Computed values

* GaAl5Sb6 (Cm, monoclinic), (010) surface plane, thickness t = 19.8 Å: DFT-r2SCAN mean distance to the nearest neighbour 2.664 Å, distance between the film's outermost nuclei 18.02 Å, shortest distance between two atoms 2.642 Å
* W2CoB2 (Immm), (100) surface, 9.5 Å film: DFT-PBEsol mean distance to the nearest neighbour 2.048 Å, distance between the film's outermost nuclei 7.895 Å, shortest distance between two atoms 1.751 Å
* cesium hexafluoroantimonate (R-3, rhombohedral), (11-20) surface plane, thickness t = 11.3 Å: DFT-r2SCAN mean distance to the nearest neighbour 2.045 Å, distance between the film's outermost nuclei 10.82 Å, shortest distance between two atoms 1.888 Å
* FeCo (Cmmm, orthorhombic), (100) surface plane, thickness t = 8.3 Å: DFT-PBEsol mean distance to the nearest neighbour 2.360 Å, distance between the film's outermost nuclei 6.892 Å, shortest distance between two atoms 2.335 Å
* hcp elemental silver (P63/mmc, hexagonal), (0001) surface plane, thickness t = 14.4 Å: DFT-PBE mean distance to the nearest neighbour 2.923 Å, distance between the film's outermost nuclei 11.90 Å, shortest distance between two atoms 2.922 Å
* TaSiC2 (R3m, rhombohedral), (11-20) surface plane, thickness t = 8.0 Å: DFT-PBEsol mean distance to the nearest neighbour 1.903 Å, distance between the film's outermost nuclei 6.534 Å, shortest distance between two atoms 1.809 Å
* AlAuSe2 (Pmn21, orthorhombic), sheet, 1-layer-thick film: PBE+D3(BJ) mean distance to the nearest neighbour 2.444 Å, height between the outermost atoms 3.321 Å, lattice constant a 3.896 Å, lattice constant b 4.336 Å
* manganese phosphide, (001) film, ~9 Å thick, outermost P replaced by B: DFT-PBEsol mean distance to the nearest neighbour 2.116 Å, height between the outermost atoms 6.791 Å, distance from a replaced site to the nearest atom of the rest of the film 1.999 Å
* Hf3C2N (I4/mmm, tetragonal), (001) surface plane, thickness t = 6.9 Å: DFT-PBEsol mean distance to the nearest neighbour 2.227 Å, distance between the film's outermost nuclei 4.566 Å, shortest distance between two atoms 2.171 Å
* CrB (Cmcm), (001) surface, 7.2 Å film: DFT-PBEsol (remark: doubtful) mean distance to the nearest neighbour 1.929 Å, distance between the film's outermost nuclei 5.800 Å, shortest distance between two atoms 1.746 Å
* Li2LuMg (Fm-3m, cubic), (110) surface plane, thickness t = 7.5 Å: DFT-PBE mean distance to the nearest neighbour 2.947 Å, distance between the film's outermost nuclei 5.391 Å, shortest distance between two atoms 2.862 Å
* NiRuErSi2 (I-4m2, tetragonal), (100) surface plane, thickness t = 4.0 Å: DFT-PBE mean distance to the nearest neighbour 2.411 Å, distance between the film's outermost nuclei 2.688 Å, shortest distance between two atoms 2.257 Å
* HfPdSi (Pnma), (010) surface, 7.7 Å film: DFT-PBEsol mean distance to the nearest neighbour 2.518 Å, distance between the film's outermost nuclei 6.040 Å, shortest distance between two atoms 2.389 Å
* Cr2Te3 (R-3), (11-20) surface, 13.5 Å film: DFT-PBEsol mean distance to the nearest neighbour 2.643 Å, distance between the film's outermost nuclei 12.40 Å, shortest distance between two atoms 2.586 Å
* ZrTiSe2Te2 (Pm), sheet, 2 layers: PBE+D3(BJ) mean distance to the nearest neighbour 2.651 Å, height between the outermost atoms 9.723 Å, mean spacing of the layers 6.298 Å
* NiMnCl2I2 (Cm, monoclinic), sheet, 1-layer-thick film: rev-vdW-DF2 mean distance to the nearest neighbour 2.558 Å, height between the outermost atoms 2.999 Å, lattice constant a 3.792 Å, lattice constant b 6.552 Å
* theta-tantalum mononitride, (11-20) surface plane, thickness t = 7.4 Å: DFT-PBE mean distance to the nearest neighbour 2.152 Å, distance between the film's outermost nuclei 5.720 Å, shortest distance between two atoms 2.064 Å
* CaF2-type nickel disilicide, (111) surface plane, thickness t = 6.3 Å: DFT-PBE mean distance to the nearest neighbour 2.328 Å, distance between the film's outermost nuclei 4.440 Å, shortest distance between two atoms 2.328 Å
* Sb2S2BrI (Pmn21, orthorhombic), sheet, 1-layer-thick film: PBE+D3(BJ) mean distance to the nearest neighbour 2.659 Å, height between the outermost atoms 6.891 Å, lattice constant a 4.008 Å, lattice constant b 9.916 Å
* AgLi (P63/mmc, hexagonal), (10-10) surface plane, thickness t = 12.7 Å: DFT-PBE mean distance to the nearest neighbour 2.729 Å, distance between the film's outermost nuclei 12.29 Å, shortest distance between two atoms 2.610 Å
* LaRu2Si2 (I4/mmm), (100) surface, 4.2 Å film: DFT-PBEsol mean distance to the nearest neighbour 2.461 Å, distance between the film's outermost nuclei 2.138 Å, shortest distance between two atoms 2.340 Å
* HfNiGeSi (Pmn21), (100) surface, 5.8 Å film: DFT-PBEsol mean distance to the nearest neighbour 2.456 Å, distance between the film's outermost nuclei 4.391 Å, shortest distance between two atoms 2.290 Å
* B27 titanium monosilicide, (010) surface plane, thickness t = 9.1 Å: DFT-PBEsol mean distance to the nearest neighbour 2.441 Å, distance between the film's outermost nuclei 7.437 Å, shortest distance between two atoms 2.367 Å
* SnAl3Y2Si (Cm, monoclinic), (010) surface plane, thickness t = 10.3 Å: DFT-PBEsol mean distance to the nearest neighbour 2.723 Å, distance between the film's outermost nuclei 9.070 Å, shortest distance between two atoms 2.525 Å
* CdSiCTe (R3m, rhombohedral), (11-20) surface plane, thickness t = 7.8 Å: DFT-r2SCAN mean distance to the nearest neighbour 2.067 Å, distance between the film's outermost nuclei 6.216 Å, shortest distance between two atoms 1.720 Å
* In2TeSe (P63mc, hexagonal), sheet, 2 monolayers: r²SCAN+D3(BJ) mean distance to the nearest neighbour 2.741 Å, height between the outermost atoms 14.16 Å, mean spacing of the layers 8.729 Å
* alpha-lithia, (110) surface plane, thickness t = 11.5 Å: DFT-PBE mean distance to the nearest neighbour 1.967 Å, distance between the film's outermost nuclei 9.757 Å, shortest distance between two atoms 1.927 Å
* MoTiN (P3m1, trigonal), (11-20) surface plane, thickness t = 7.5 Å: DFT-PBEsol mean distance to the nearest neighbour 2.010 Å, distance between the film's outermost nuclei 6.018 Å, shortest distance between two atoms 1.917 Å
* AlInN2 (P3m1, trigonal), (11-20) surface plane, thickness t = 6.6 Å: DFT-PBEsol mean distance to the nearest neighbour 1.907 Å, distance between the film's outermost nuclei 5.318 Å, shortest distance between two atoms 1.814 Å
* cadmium telluride, (110) surface plane, thickness t = 11.4 Å: DFT-PBEsol mean distance to the nearest neighbour 2.780 Å, distance between the film's outermost nuclei 9.619 Å, shortest distance between two atoms 2.760 Å
* ScBi2SbSe2Te4 (Pm, monoclinic), sheet, 2 monolayers: PBE+D3(BJ) mean distance to the nearest neighbour 2.892 Å, height between the outermost atoms 17.18 Å, mean spacing of the layers 9.924 Å
* HfZrN2 (P-6m2), (11-20) surface, 4.7 Å film: DFT-r2SCAN mean distance to the nearest neighbour 2.105 Å, distance between the film's outermost nuclei 3.054 Å, shortest distance between two atoms 2.042 Å